Within r²SCAN+rVV10, the ligand transfer O* + Hacac → O-H* + acac*, which hands acac to a top Si atom (originally bonded to 4 O) on amorphous SiO2 with 1.4 free OH per nm² (1.45 nm² cell) (remark: one patch of a glass that a learned potential made; the site is in a strained three-membered ring; the surface is metastable, as it has a lower form) is found to have a r(O-Si) at the TS, bond formed of 1.76 Å, a r(H-O) at the TS, bond formed of 1.06 Å, an interatomic H-O distance in the activated complex (bond cleaved by the reaction) of 1.39 Å and a lower-bound estimate of the imaginary harmonic frequency at the transition state of 91 cm^-1.
Within r²SCAN+rVV10, the reaction Ru(chd)(CO)3 → RuC9H8O3(NH2)* (in which the surface's Si-N bond parts, with what it took from the surface in brackets; Ru(chd)(CO)3 = tricarbonyl(1,3-cyclohexadiene)ruthenium) on amorphous Si<sub>3</sub>N<sub>4</sub> with 4.3×10¹⁴ cm⁻² NH<sub>2</sub> and 4.3×10¹⁴ cm⁻² NH (in-plane cell area 1.16 nm²) (remark: one patch of a glass that a learned potential made; the slab has a lower form) is found to have a d<sub>TS</sub>(O–Si) of the bond formed in the reaction of 2.27 Å, a d<sub>TS</sub>(C–N) of the bond formed in the reaction of 1.54 Å, a Si–N separation at the saddle point for the bond that breaks of 1.96 Å and a minimum possible magnitude of the transition state's imaginary frequency of 176 cm^-1.